DFT results

We ran r2SCAN meta-GGA on the N_O defect in melt-quenched amorphous InGaZnO4 (quench rate: 3 K/ps) (charge +1, as N bonded to an O, with O bonded to Ga at 1.93 Å, and N bonded to Ga at 1.96 Å, Zn at 1.97 Å, In at 2.14 Å) (remark: a learned potential made the glass) and found that its O-N bond length is 1.509 Å, its highest harmonic wavenumber of the defect's atoms, with the host held is 776 cm-1, its Bader charge of that O is -0.85 e and its Bader charge of that N is -0.88 e.